First-principles data

MgPb2S2Se [I4/mmm] was studied in PBEsol (remark: doubtful: two programs disagree under PBEsol), where its extinction coefficient k at 589 nm equals 0.833.
Within HSE06, CsRbHgTe [F-43m] (remark: doubtful: two programs disagree under PBEsol) is found to have an extinction coefficient k at 589 nm of 0.000.
SnHgSe2 [Pmmn] was studied in r2SCAN (remark: doubtful), where its extinction coefficient k at 589 nm equals 1.660.
Within LDA, SnSe2 [Fd-3m] (remark: doubtful) is found to have an extinction coefficient k at 589 nm of 0.620.